{"compound": "rearranged model of amorphous InGaZnO₄ with OH termination in which fluorine replaces 3.4 OH groups per square nanometer", "system": "removal of one surface atom as ZnF2(g), 1.16 nm² cell", "method": "HSE06//r2SCAN+rVV10", "remark": "not checked against measurements; an upper bound; one patch of a glass that a learned potential made", "E_rem, lowest value among the sites found, any ligands sourced from the surface [eV]": 3.66}
{"compound": "reaction ZrF₂(NH₂)(g) + e⁻ → ZrF₂(g) + NH₂⁻(g)", "method": "ωB97M-V//ωB97X-D3(BJ)", "remark": "not checked against measurements; a ground state's spin is unsure", "thermodynamic energy threshold E_thr at 0 K [eV]": 3.95}
{"compound": "reaction [Zn(H₂O)₆]²⁺ + C₅H₇O₂⁻ ⇌ [Zn(C₅H₇O₂)(H₂O)₄]⁺ + 2 H₂O in aqueous solution", "system": "ligand, in any protonation state: acetylacetonate", "method": "ωB97M-V/SMD//B3LYP-D4 with 12 explicit outer waters plus a DLPNO-CCSD(T) correction found without them", "remark": "the same calculation in ωB97M-V/SMD missed its lab check; the method's mean absolute error on like measurements is 2.3 log units", "log K for binding at 25 °C": 8.8}
{"compound": "CoSi₂", "space_group": "Fm-3m", "system": "Snᵢ", "method": "r²SCAN", "remark": "not checked against measurements; it pushes an atom of Si off its site", "dissolution energy of Sn, referenced to bulk Sn [eV]": 3.19}
{"compound": "Si", "system": "B_Si-Au_Si, charge 0, Cs but nearly C3v symmetry", "method": "RPBE at r2SCAN's lattice", "remark": "the ground state's spin is unsure; another spin is lower in r2SCAN", "⟨d(B–Si)⟩ (defect B, 3 neighbors, 64-site cell, 1 k-point) [Å]": 2.049}
{"compound": "the transition state in the aqueous oxidation of the Ge-Ge bond of Ge(GeH3)2(OH)-GeH3 (a cluster model of germanium) by H2O2", "system": "3 further explicit waters, etchant at 1 mol/L, one-step oxidation; at this point: 2 Ge-O bonds form, Ge-Ge breaks, O-O breaks and 2 H transfers", "method": "ωB97M-V/SMD//B3LYP-D4", "remark": "probably too high, as this functional overestimates saddles with a long O-O bond", "Wiberg bond index of the Ge–Ge bond to the leaving group": 0.64, "intrinsic atomic orbital (IAO) charge on the Ge center [e]": 0.55, "leaving Ge atom charge (IAO) [e]": 0.34, "Ge-O Wiberg bond order (forming bond)": 0.25}
{"compound": "pair of neutral Mn and Co atoms in vacuum", "system": "lowest electronic state found, head-on collision, by centre-of-mass energy", "method": "scalar-relativistic ωB97M-V", "remark": "not checked against measurements", "minimum internuclear distance at a collision energy of 1 eV [Å]": 1.916, "minimum internuclear distance at a collision energy of 3 eV [Å]": 1.665, "minimum internuclear distance at a collision energy of 10 eV [Å]": 1.367, "minimum internuclear distance at a collision energy of 30 eV [Å]": 1.131, "minimum internuclear distance at a collision energy of 100 eV [Å]": 0.906, "minimum internuclear distance at a collision energy of 300 eV [Å]": 0.704}
{"compound": "AlCl₃* on Al-terminated Al₃Ti(110)", "method": "rev-vdW-DF2", "remark": "this method missed its lab check on binding energies", "adsorption Gibbs free energy ΔG_ads(T, p) at T = 200 °C and p = 10 Pa, harmonic approximation [eV]": -0.81, "adsorption Gibbs free energy ΔG_ads(T, p) at T = 300 °C and p = 10 Pa, harmonic approximation [eV]": -0.57, "adsorption Gibbs free energy ΔG_ads(T, p) at T = 400 °C and p = 10 Pa, harmonic approximation [eV]": -0.32}
{"compound": "isolated C adatom on clean β-Mo₂N(001)", "method": "RPBE", "remark": "the same calculation in r2SCAN+rVV10 missed its lab check on barriers", "Ea for hopping along the fast-diffusion direction [eV]": 2.446}
{"compound": "surface-fluorinated monoclinic HfO₂(-111) (F coverage: 18.3 atoms/nm²)", "system": "ligand transfer F* + AlH(CH3)2 → H* + AlF(CH3)2, which hands H to a top Hf atom (originally bonded to 5 F and 3 O), 1.31 nm² cell", "method": "rev-vdW-DF2//r2SCAN+rVV10", "remark": "not checked against measurements; other bonds change too; the starting site has a lower form; the surface is metastable, as it has a lower form", "energy change of reaction, separated reactants to products after desorption [eV]": -0.14, "E(adsorbed products) − E(separated reactants) [eV]": -2.20, "product desorption energy [eV]": 2.06}
{"compound": "reaction Rh(C2H4)2(Cp)* → Rh(cyclo[CCHCHCHCH])(C2H4)2* + H* on Rh(111) precovered with 5.1 O per nm²", "system": "1.57 nm² cell", "method": "harmonic transition-state theory on rev-vdW-DF2", "remark": "this method missed its lab check on clean surfaces' barriers; any barrier to entering the layer is left out; may be too fast, as any rise to the separated fragments isn't counted", "common logarithm of the reaction probability per surface collision from the gas phase at 300 °C, layer blocking not included": 0.0}
{"compound": "amorphous form of HfOF₂", "system": "reaction Hf* + 4 F* + CH4(g) → Hf vacancy + HfF3(CH3)(g) + HF(g) at a top Hf atom (originally bonded to 6 F), 1.39 nm² cell", "method": "RPBE//r2SCAN+rVV10", "remark": "r2SCAN+rVV10 missed its lab check on which materials etch; one site of one small amorphous model", "energy change of the overall reaction per etched atom [eV]": 2.96}
{"compound": "β-ZrF4(-111)", "system": "ligand transfer F* + Hacac → acac* + HF, which hands acac to a top Zr atom (originally bonded to 6 F), 1.80 nm² cell", "method": "transition-state theory on HSE06-D3(BJ)//r2SCAN+rVV10", "remark": "r2SCAN+rVV10 missed its lab check on barriers; a higher saddle may lie on the way; the barrier may be largely the molecule's release from another site; the products lie above the transition state", "log10 k (k in s⁻¹) at 150 °C, starting from the adsorbed state": 0.8, "log10 k (k in s⁻¹) at 250 °C, starting from the adsorbed state": 2.9, "log10 k (k in s⁻¹) at 350 °C, starting from the adsorbed state": 4.4}
{"compound": "SiO₂ on Si(001)", "system": "Si dangling bond (backed by three Si, a model of the Pb1 centre) near the interface, 0.6 Å into the Si from interface 2, total charge 0, reaction: Si-H + HF → Si-F + H2", "method": "r2SCAN + harmonic transition-state theory", "remark": "one path at one site in one model; only H's modes are counted; no tunnelling; not checked against measurements", "kH/kD for the forward reaction at 125 °C": 3.4, "kH/kD for the forward reaction at 400 °C": 2.3}
{"compound": "amorphous In-Ga-Zn-O (In:Ga:Zn = 1:3:2)", "system": "12 In atoms, defect-free, quenched sample 4", "method": "LAK on r2SCAN geometries", "remark": "such values missed their lab check, which had only other elements; a learned potential made the glass", "average magnitude of the ¹¹⁵In quadrupole coupling constant C_Q over all In atoms [MHz]": 199, "mean absolute ¹¹⁵In quadrupolar coupling constant C_Q over the 7 sites coordinated by 5 O atoms [MHz]": 197, "mean absolute ¹¹⁵In quadrupolar coupling constant C_Q over the 5 sites coordinated by 6 O atoms [MHz]": 201}
{"compound": "elementary step CH₃C(CH₂)OH* + * → CH₃C(CH)OH* + H* on Cu(111)", "method": "rev-vdW-DF2", "stretched C-H bond length in the TS geometry (bond breaking) [Å]": 1.66, "absolute value of the transition-state imaginary frequency, frozen slab [1/cm]": 1004, "net QTAIM charge on the adsorbate in the transition state [e]": -0.23, "ΔE_ZPE‡ for the forward reaction [eV]": -0.20}
{"compound": "amorphous-phase Ga₂O₃", "system": "O atom (bonded to 3 Ga; 3.24 Å from the defect) at an O vacancy (charge 0; the missing O was bonded to 3 Ga; nearest metals Ga at 1.4 Å, Ga at 1.5 Å, Ga at 2.3 Å, Ga at 3.2 Å and Ga at 3.6 Å)", "method": "HSE06 on r2SCAN geometries", "remark": "such values missed their lab check; a learned potential made the glass", "¹⁷O QCC (C_Q) [MHz]": 5.68}
{"compound": "wurtzite GaN alloyed with Lu at 33.3% of the cation sites", "system": "(0001) film at -3% biaxial strain, one quasi-random Ga32Lu16N48 cell", "method": "r2SCAN+rVV10", "Ga effective coordination number": 4.0, "mean bond length of gallium atoms [Å]": 1.947, "Lu effective coordination number": 4.0, "mean bond length of lutetium atoms [Å]": 2.145, "N effective coordination number": 3.7, "mean bond length of nitrogen atoms [Å]": 1.990}
{"compound": "amorphous In-Ga-Zn-O (In:Ga:Zn = 2:1:1)", "system": "In atom (bonded to 5 O at 2.09 to 2.23 Å), defect-free, quenched sample 7", "method": "LAK on r2SCAN geometries", "remark": "such values missed their lab check, which had only other elements; a learned potential made the glass", "¹¹⁵In NMR quadrupolar coupling parameter C_Q [MHz]": 176}
{"compound": "amorphous In-Ga-Zn-O (In:Ga:Zn = 1:1:2)", "system": "In atom (neighbours O at 2.05, 2.09, 2.13, 2.17 and 2.21 Å; nearest metal Zn at 3.03 Å; 4.07 Å from the defect) at an O vacancy (charge +1; the missing O was bonded to 3 In and 1 Zn; nearest metals Zn at 1.9 Å, In at 2.1 Å, In at 2.4 Å, In at 2.7 Å and Zn at 3.6 Å)", "method": "LAK on r2SCAN geometries", "remark": "not checked against measurements; a learned potential made the glass; it may ionize in a larger cell; the isotropic part lacks core polarization; this form is never the stable one in HSE06", "Fermi contact term for ¹¹⁵In [MHz]": 222, "smallest-magnitude eigenvalue of the In-115 hyperfine matrix [MHz]": 218, "¹¹⁵In hyperfine coupling tensor principal component (intermediate in magnitude) [MHz]": 218, "principal value of A(¹¹⁵In) with the largest magnitude [MHz]": 229}
{"compound": "gas-phase dissociative electron attachment e⁻ + SiBr(OMe)3 → Si(OMe)3⁻ + Br", "method": "r2SCAN-D4//ωB97X-D3(BJ)", "remark": "not checked against measurements", "thermodynamic energy threshold E_thr at 0 K [eV]": 3.10}
{"compound": "β-Si₃N₄(0001) with 6.0 OH/nm² and 6.0 NH/nm²", "system": "reaction O-H* + MoOF4 → O-MoOF3* + HF, 1.50 nm² cell", "method": "optB88-vdW//r2SCAN+rVV10", "remark": "r2SCAN+rVV10 missed its lab check on barriers; from a constrained structure, not a true saddle; includes a surface proton's move; the slab has a lower form", "activation barrier relative to the adsorbed state [eV]": 1.14}
{"compound": "gaseous Pd(C9H12F6NO2)2 (C9H12F6NO2 has SMILES COCCN=C(C)CC([O-])(C(F)(F)F)C(F)(F)F)", "system": "from the crystal with space group P-1, 1 formula unit per primitive cell", "method": "rev-vdW-DF2", "molecular dipole moment [D]": 0.00, "lowest harmonic frequency ω_min [1/cm]": 14, "average Pd–O bond length [Å]": 2.018, "average Pd–N bond length [Å]": 2.036}
{"compound": "wurtzite AlN with Be on 12.5% of the cation sites and Hf on 12.5% of the cation sites", "system": "stress-free, one quasi-random Al36Be6Hf6N48 cell", "method": "DFT-LDA", "remark": "the same calculation in r2SCAN+rVV10 missed its lab check; linear only in small fields", "thickness-extensional coupling factor squared, k_t² [%]": 16.6}
{"compound": "V_O–Cl complex near the a-Al₂O₃/a-InGaZnO₄ interface", "system": "0.4 Å into the amorphous Al2O3 from interface 2", "method": "HISS", "remark": "one site in one model; not checked against measurements", "energy gain on capture of a free Cl atom (positive if bound) without change of the charge state +1 [eV]": 3.15}
{"compound": "gas-phase dissociative electron attachment e⁻ + nBuOH → CH3CH2CH2CH2O⁻ + H", "system": "parent molecule: 1-butanol", "method": "B2GP-PLYP-D3(BJ)//ωB97X-D3(BJ)", "remark": "not checked against measurements", "thermodynamic energy threshold E_thr at 0 K [eV]": 2.61}
{"compound": "alpha-Al2O3", "space_group": "R-3c", "system": "C on Al's site, charge +3, spin 1, about C1 symmetry, nucleus: Al with 6 O at 1.83 to 1.99 Å, 1.88 Å from the atom with the most spin", "method": "HSE", "²⁷Al quadrupolar coupling constant [MHz]": -2.23, "asymmetry parameter of the electric-field-gradient (EFG) tensor": 0.76, "net spin within the atom's Voronoi cell [electrons]": -0.009, "Ns↑ − Ns↓ in the atom's PAW sphere [electrons]": -0.003, "Np↑ − Np↓ in the atom's PAW sphere [electrons]": -0.005, "Nd↑ − Nd↓ in the atom's PAW sphere [electrons]": -0.002}
{"compound": "PtSi", "space_group": "Pnma", "system": "Si randomly substituted for Pt, 3.0 per 100 lattice sites, or 6% of the Pt sites", "method": "r2SCAN on PBEsol geometries", "remark": "the perfect host distorts too; many defects may have changed form on relaxing", "rough proportion of the projected density of states (PDOS) at the Fermi energy due to silicon [%]": 26, "rough proportion of the projected density of states (PDOS) at the Fermi energy due to platinum [%]": 74}
{"compound": "amorphous-phase In₂O₃", "system": "In atom (bonded to 6 O at 2.14 to 2.41 Å), defect-free, quenched sample 4", "method": "HSE06 on r2SCAN geometries", "remark": "such values missed their lab check, which had only other elements; a learned potential made the glass", "¹¹⁵In NMR quadrupolar coupling parameter C_Q [MHz]": -162}
{"compound": "clean (110)-oriented NiAl surface", "system": "surface Al atom (bonded to 6 Ni and 4 Al, and to Cl of the adsorbate; 0.1 Å above the adsorbate-free surface's top heavy atom) beside intact adsorbed MoOCl4, coverage 1.08 per nm²", "method": "PBEsol ΔSCF on r2SCAN+rVV10 geometries", "remark": "its lab check passed, but had no case like this; may be in another magnetic state; its calibration, in a metal, may not carry over; at best metastable, as a reacted form is lower", "Al 2p3/2 core-level binding energy relative to EF (calibrated against one experimental peak) [eV]": 72.83}
{"compound": "reaction Ru(chd)(CO)3* → Ru(chd)(CO)2* + CO* on Ru(0001)", "system": "chd: 1,3-cyclohexadiene", "method": "RPBE//rev-vdW-DF2", "remark": "this method puts whole depositions too far uphill", "ΔE of reaction with adsorbates at infinite separation [eV]": -0.77}
{"compound": "the gas-phase reaction cyclo[CH2CH2CH2CH2CHCH] → chd + H2", "system": "chd: 1,3-cyclohexadiene", "method": "rev-vdW-DF2//PBE0-D3(BJ)", "remark": "the same calculation in ωB97M-V missed its lab check on main-group barriers", "activation enthalpy at 298 K (one step) [kJ/mol]": 215.1}